First-principles data

| Compound | Space group | System | Theory | Remark | Defect formation energy [eV] |
|---|---|---|---|---|---|
| SnPt2SSe5 | P3m1 | neutral Pt vacancy (next to 3 S and 3 Se), 36-atom cell, from the pure elements | r2SCAN+D3(BJ) | - | 4.56 |
| CsCuBr<sub>3</sub> | C222<sub>1</sub> | neutral missing Cu atom, supercell size: 40 atoms, reference: pure elements | r2SCAN+D3(BJ) | doubtful: it includes the strain energy of another functional's geometry | 1.28 |
| Hf<sub>3</sub>Zr<sub>2</sub>CN<sub>4</sub> | R3m | neutral missing N atom (site 2 of 4), supercell size: 30 atoms, reference: pure elements | r2SCAN meta-GGA | - | 3.49 |
| Rh<sub>2</sub>Pd<sub>7</sub> | P-31m | neutral missing Rh atom, 27-atom supercell, Pd-rich conditions | PET-OMAD-S (machine-learned potential) | - | 1.69 |
| TaMo<sub>2</sub>SnS<sub>8</sub> | P-6m2 | neutral missing Mo atom, supercell size: 36 atoms, reference: pure elements | rev-vdW-DF2 | - | 5.58 |
| orthorhombic TiNiSi | - | neutral Si-on-Ni antisite, supercell size: 24 atoms, reference: pure elements | DFT-LDA | doubtful: it includes the strain energy of another functional's geometry | 1.04 |
| VCrMnSi | F-43m | neutral missing Cr atom, supercell size: 32 atoms, reference: pure elements | OFR2 | doubtful: it includes the strain energy of another functional's geometry | 0.73 |
| Cd<sub>6</sub>HgSe<sub>7</sub> | R3m | neutral Li interstitial, supercell size: 42 atoms, reference: pure elements | PET-MAD-S 1.6 (machine-learned potential) | - | -1.24 |
| Zn<sub>3</sub>S<sub>2</sub>Te | Imm2 | neutral missing Zn atom (next to 2 S and 2 Te), supercell size: 30 atoms, reference: pure elements | DFT-LDA | doubtful: it includes the strain energy of another functional's geometry | 2.66 |
| Pb<sub>6</sub>SSe<sub>3</sub>Te<sub>2</sub> | P4mm | neutral Te-on-Se antisite (site 1 of 3), supercell size: 24 atoms, reference: pure elements | PET-OMat-S (machine-learned potential) | - | 0.36 |
| ordered Ge<sub>0.6</sub>Si<sub>0.4</sub> | I-4m2 | neutral missing Ge atom (site 4 of 4), 30-atom supercell, Ge-rich conditions | vdW-DF3-opt1 | doubtful: it includes the strain energy of another functional's geometry | 3.38 |
| PdAl<sub>6</sub>Ge<sub>2</sub> | P31m | neutral missing Ge atom, supercell size: 27 atoms, reference: pure elements | r2SCAN meta-GGA | doubtful: it includes the strain energy of another functional's geometry | 0.50 |
| WAs<sub>2</sub> | C2/m | neutral Au interstitial, 36-atom supercell, W-rich conditions | HSE06 hybrid DFT | doubtful: it includes the strain energy of another functional's geometry | 4.70 |
| BaAgAlGe<sub>2</sub> | I-4m2 | neutral Ge-on-Al antisite, supercell size: 25 atoms, reference: pure elements | SevenNet-0 (machine-learned potential) | - | 0.35 |
| FeNi<sub>2</sub> | P-62m | neutral missing Fe atom (site 2 of 2), 27-atom supercell, Fe-rich conditions | r2SCAN+rVV10 | - | 1.07 |
| InGa<sub>4</sub>BP<sub>6</sub> | P1 | neutral missing P atom (site 4 of 6), supercell size: 24 atoms, reference: pure elements | MACE-MPA-0 (machine-learned potential) | - | 1.55 |
| HgZn<sub>2</sub>S<sub>2</sub>Te | P3m1 | neutral S-on-Hg antisite, supercell size: 24 atoms, reference: pure elements | r2SCAN+D3(BJ)-ATM | - | 2.27 |
| Ta5Sb4 | I4/m | neutral Ta vacancy (12-fold site), 27-atom cell, Sb-rich | DFT (PBEsol) | - | 3.22 |
| TiNb2Sn | P42/mmc | neutral Ti vacancy, 32-atom cell, from the pure elements | PET-MAD-S 1.6 (machine-learned potential) | - | 2.50 |
| Sr<sub>2</sub>HfSnO<sub>6</sub> | P2<sub>1</sub>/c | neutral missing Sr atom, supercell size: 40 atoms, reference: pure elements | MACE-MPA-0 (machine-learned potential) | - | 7.49 |
| Au<sub>2</sub>Ag<sub>7</sub>InSn<sub>2</sub> | Amm2 | neutral Ag-on-Au antisite, supercell size: 36 atoms, reference: pure elements | vdW-DF3-opt1 | doubtful: it includes the strain energy of another functional's geometry | 0.12 |
| Ga4PAsSb2 | Amm2 | neutral P interstitial, 32-atom cell, from the pure elements | SevenNet-0 (machine-learned potential) | - | 1.43 |
| HfTiZnGa | I-4m2 | neutral missing Hf atom, supercell size: 32 atoms, reference: pure elements | DFT (PBEsol) | - | 1.79 |
| Ti<sub>2</sub>CoCu | P4mm | neutral missing Ti atom (site 3 of 6), supercell size: 48 atoms, reference: pure elements | GAM | doubtful: it includes the strain energy of another functional's geometry | 4.12 |